* C₂₃H₁₁F₅O₂S₂ (P1̄), pressure: 1.5 GPa: HSE06+D3(BJ) (remark: doubtful: the cell isn't fully relaxed) lowest zone-center optical phonon frequency (negative if imaginary) 36.01 cm^-1
* InAl7N2P6 (Pmm2): PET-OMAD-S (machine-learned potential) lowest zone-center optical phonon frequency (negative if imaginary) 48.73 cm^-1
* cinnabar-type HgSe, pressure: 1 GPa: rev-vdW-DF2 lowest zone-center optical phonon frequency (negative if imaginary) 30.73 cm^-1
* Ti6Ga2Se (Fm-3m): GGA-PBEsol lowest zone-center optical phonon frequency (negative if imaginary) 93.26 cm^-1
* Hf3Ni4 (I4/mmm): GGA-PBEsol lowest zone-center optical phonon frequency (negative if imaginary) 55.45 cm^-1
* Tl4Se5Te (I4/m): SevenNet-l3i5 (machine-learned potential) lowest zone-center optical phonon frequency (negative if imaginary) -80.05 cm^-1
* O₂Sn (P3̄m1): r2SCAN+D3(BJ) lowest zone-center optical phonon frequency (negative if imaginary) 422.0 cm^-1
* CuGeP2 (I-42d): SevenNet-l3i5 (machine-learned potential) lowest zone-center optical phonon frequency (negative if imaginary) 81.68 cm^-1
* Np2Rh2Sn (P4/mbm): GGA-PBEsol lowest zone-center optical phonon frequency (negative if imaginary) 53.92 cm^-1
* cubic Na₃SbSe₄, pressure: 6 GPa: GGA-PBEsol lowest zone-center optical phonon frequency (negative if imaginary) 67.46 cm^-1, birefringence (n_e − n_o) 0.000
* CdTa2O6 (C2/m): MACE-MPA-0 (machine-learned potential) lowest zone-center optical phonon frequency (negative if imaginary) 80.96 cm^-1
* BiCu₆Ni₃Sn₂ (P3m1): SevenNet-l3i5 (machine-learned potential) lowest zone-center optical phonon frequency (negative if imaginary) 20.96 cm^-1